Computed values

## TaRhGe (tantalum rhodium germanide) [Pnma], element: Ge
r2SCAN, harmonic results
single-axis r.m.s. atomic displacement √⟨u²⟩ of Ge at T = 298 K (r2SCAN meta-GGA): 0.063 angstrom

## TaNiGe (tantalum nickel germanide) [Pnma], element: Ge
r2SCAN, harmonic results
single-axis r.m.s. atomic displacement √⟨u²⟩ of Ge at T = 298 K (r2SCAN meta-GGA): 0.068 angstrom